monoclinic YHOSe (space group P2$_{1}$/m, #11)
functional: MACE-MPA-0+D3(BJ) (machine-learned potential)
lowest ω$_{opt}$(Γ) (< 0 if imaginary): 80.70 cm-1

MgCu2SbS4 (space group I-42m)
functional: PET-OMat-S (machine-learned potential)
lowest ω$_{opt}$(Γ) (< 0 if imaginary): 57.42 cm-1

rhombohedral GdScO$_{2}$ (space group R$\bar{3}$m, #166)
functional: MACE-MPA-0 (machine-learned potential)
lowest ω$_{opt}$(Γ) (< 0 if imaginary): 120.2 cm-1

TiMoCu (space group P4/nmm)
functional: DFT-PBEsol
lowest ω$_{opt}$(Γ) (< 0 if imaginary): 119.0 cm-1